Calculated properties

Crystal  Symmetry  Case  Functional  Remark  Result  observed
amorphous In-Ga-Zn oxide (In:Ga:Zn = 10:1:1)  -  Zn atom (bonded to 4 O and 1 H; to 4 O without the defect; 1.97 Å from the defect) at an O vacancy holding one H (charge +1; as H on metal; the missing O was bonded to 1 In, 1 Ga and 1 Zn; nearest metals Ga at 1.8 Å, Zn at 2.0 Å, In at 2.2 Å, In at 3.3 Å and In at 3.7 Å)  LAK on r²SCAN geometries  such values missed their lab check; a learned potential made the glass; the structure isn't a minimum in HSE06  quadrupole coupling C_Q of ⁶⁷Zn 29.6 MHz  -
clean InAs(110)  -  neutral Ga atom on In's site, 1.57 nm² cell  r²SCAN+rVV10  -  mean length of the Ga atom's bonds to the host (in the top atomic layer) 2.44 Å; mean length of the Ga atom's bonds to the host (in the second atomic layer) 2.49 Å; mean length of the Ga atom's bonds to the host (in the third atomic layer) 2.49 Å; mean length of the Ga atom's bonds to the host (in the fourth atomic layer) 2.49 Å; mean length of the Ga atom's bonds to the host (in the sixth atomic layer) 2.49 Å  -
amorphous gallium zinc oxide with an atomic Ga:Zn ratio of 1:1  -  O atom (neighbours Ga at 1.84 Å (which has 4 O), Zn at 1.98 Å (4 O), Zn at 2.02 Å (3 O), Zn at 2.08 Å (5 O); 3.36 Å from the defect) at an O vacancy holding one H (charge 0; as H on metal; the missing O was bonded to 1 Ga and 3 Zn; nearest metals Zn at 1.8 Å, Ga at 1.9 Å, Zn at 1.9 Å, Zn at 2.0 Å and Zn at 3.7 Å)  LAK on r²SCAN geometries  not checked against measurements; a learned potential made the glass; it may ionize in a larger cell; this form is never the stable one in HSE06  isotropic ¹⁷O hyperfine coupling -51.3 MHz; principal ¹⁷O hyperfine value (smallest in size) -43.8 MHz; principal ¹⁷O hyperfine value (middle in size) -44.3 MHz; principal ¹⁷O hyperfine value (largest in size) -65.7 MHz  -
Si (elemental silicon)  -  substitutional O (O_Si), total spin moment of 0 μB in the 0 charge state and 1 μB in the -1 charge state  DD-r²SCAN  it has rearranged away from the named sites  transition level above valence band (0/-1) 0.80 eV; transition level below conduction band (0/-1) 0.34 eV  Si (Fd-3m): defect level above the valence band 0.03 eV (for O, acceptor), defect level below the conduction band 0.16 eV (for O, acceptor (-/0), off-centre substitutional site)
unsupported (001) nanosheet comprising 6 cationic layers of m-ZrO2 (P21/c)  -  bare 2×1 supercell of 54 Å² with 1 Si substituting for Zr, dopants in cation layer 2 from the surface  r²SCAN+rVV10  not checked against measurements; the k-mesh can miss a band edge  ionisation energy (face near the dopants) 7.86 eV; ionisation energy (far face) 8.11 eV; electron affinity (face near the dopants) 3.75 eV; electron affinity (far face) 4.01 eV; calculated band gap (counting any surface states) 4.10 eV  -
aqueous cleavage of the Si-N bond of Si(OSiH3)(NH2)2-NHSiH3 (a cluster model of silicon oxynitride) by HO2⁻ (keeping its O-O bond)  -  3 extra explicit H2O, [etchant] = 1 M, associative pathway  LC-ωPBE-D3(BJ)/SMD//B3LYP-D4  this method missed its lab check  Gibbs energy of the reactant complex relative to the separated reactants (25 °C) 13.0 kJ/mol; Gibbs energy of the first transition state relative to the separated reactants (Si-O forms, 25 °C) 37.9 kJ/mol; Gibbs energy of the first intermediate relative to the separated reactants (adduct, 25 °C) 10.3 kJ/mol; Gibbs energy of the second intermediate relative to the separated reactants (adduct, 25 °C) 44.4 kJ/mol; Gibbs energy of the third transition state relative to the separated reactants (Si-N breaks, 25 °C) 50.8 kJ/mol; Gibbs energy of the product complex relative to the separated reactants (25 °C) -1.6 kJ/mol  -
α-cristobalite SiO2(101) with 4.9 single silanols per nm²  -  Si atom (in C6H18ClSb2Si2; bonded to 3 C and Sb; one of 2 alike) of the adsorbed product of the step O-SbCl2* + Sb(SiMe3)3 → O-SbCl(Sb(SiMe3)2)* + SiMe3Cl (earlier: SbCl3 binds at O-H and loses Cl as HCl), coverage 0.61 per nm²  r²SCAN ΔSCF on r²SCAN+rVV10 geometries  not checked against measurements; the product may have lower forms; less sure, as electrons probably drifted into a level that the hole pulls down  core-level Si 2p3/2 binding-energy shift (relative to Si bonded to 3 C and Sb in gaseous Sb(SiMe3)3) 0.09 eV; final-state (screening) part of the Si 2p3/2 shift (relative to Si bonded to 3 C and Sb in gaseous Sb(SiMe3)3) -0.53 eV  -
C2H6* on rutile TiO2(110) chlorinated with 2.6 on-top and 2.6 bridging Cl per nm²  -  non-dissociative adsorption, θ = 0.87 nm⁻²  HSE06-D3//r²SCAN+rVV10  not checked against measurements; depends on the slab's thickness  adsorption energy (negative if bound) -0.53 eV  -
otherwise hydrogen-covered AlN(0001) surface  -  reaction C2H5* + H* → C2H6(g) (recombinative desorption) at two neighbouring top atoms (Al-C2H5 and Al-H), 75% H coverage of the top-layer atoms, lateral cell area 1.00 nm²  r²SCAN+rVV10  -  zero-point correction to the reaction energy (to the separated products) 0.03 eV  -
amorphous indium zinc oxide with an atomic In:Zn ratio of 1:1  -  Zn atom (bonded to 3 O; to 4 O without the defect; 2.40 Å from the defect) at an O vacancy holding one H (charge +1; as H on metal; the missing O was bonded to 1 In and 2 Zn; nearest metals Zn at 1.8 Å, In at 2.1 Å, Zn at 2.4 Å, Zn at 3.4 Å and Zn at 3.5 Å)  LAK on r²SCAN geometries  such values missed their lab check; a learned potential made the glass; the structure isn't a minimum in HSE06  quadrupole coupling C_Q of ⁶⁷Zn 48.2 MHz  -
amorphous indium gallium zinc oxide with an atomic ratio of In:Ga:Zn = 1:4:1  -  random atom, no defects introduced  r²SCAN ΔSCF  not checked against measurements; a learned potential made the glass  core-level O 1s binding-energy shift (relative to its element's mean in the defect-free film, mean over the 3 sites where it's bonded to 1 In, 2 Ga and 1 Zn) 0.29 eV; core-level O 1s binding-energy shift (relative to its element's mean in the defect-free film, mean over the 4 sites where it's bonded to 1 In, 1 Ga and 1 Zn) -0.53 eV; core-level Zn 2p binding-energy shift (relative to its element's mean in the defect-free film, mean over 16 sites) -0.04 eV; core-level Zn 2p binding-energy shift (relative to its element's mean in the defect-free film, lowest of 16 sites) -0.63 eV; core-level Zn 2p binding-energy shift (relative to its element's mean in the defect-free film, highest of 16 sites) 0.65 eV; scatter (1σ) of the core-level Zn 2p binding-energy shift (over 16 sites) 0.34 eV  -
gas-phase dissociation As(NEtMe)2(OH) → As(NEtMe)(OH) + NEtMe  -  -  B2GP-PLYP-D3(BJ)//ωB97X-D3(BJ)  not checked against measurements  bond dissociation energy at 0 K 2.56 eV  -
clean InP(110)  -  N atom (bonded to 2 C and Hf, and to In of the surface; one of 2 alike) of intact adsorbed Hf(NMe2)4, adsorption density 0.68 nm⁻²  HSE06 ΔSCF on r²SCAN+rVV10 geometries  not checked against measurements  core-level N 1s binding-energy shift (relative to N bonded to 2 C and Hf in gaseous Hf(NMe2)4) 0.41 eV  -
β-Si3N4(0001) with surface densities of 6.0 nm⁻² for NH2 and 6.0 nm⁻² for NH  -  band of the C-H stretch of CH bonded to two C (5 modes per cell) at the reacting site after the step N-H* + SiPh(OMe)3 → N-SiPh(OMe)2* + MeOH, slab model with a cell area of 1.5 nm²  r²SCAN+rVV10  the product may have lower forms  mean length of the stretching bonds 1.086 Å; Cartesian force constant between the bond's two atoms (along the bond) 31.8 eV/Å²  -
amorphous In-Ga-Zn oxide (In:Ga:Zn = 2:1:1)  -  O atom (bonded to 2 In and 2 Zn at 1.99 to 2.21 Å), defect-free, quenched sample 8  HSE06 on r²SCAN geometries  such values missed their lab check; a learned potential made the glass  quadrupole coupling C_Q of ¹⁷O -2.27 MHz  -
tetragonal Mo2N (dimolybdenum nitride)  I41/amd  freestanding 1.19-nm-thick (001)-oriented thin film, thickness 18 atomic layers, T = 300 K, transport along the more conducting of the in-plane <100> axes  PBEsol on rescaled r²SCAN geometries  not checked against measurements  ballistic conductance per width 10.6 G₀/nm; ballistic conductance per cross-sectional area 0.698 ×10¹⁵ S/m²; ratio to the bulk's ballistic conductance per area 0.731; ratio to the bulk's conductivity (at the same constant relaxation time) 0.756  -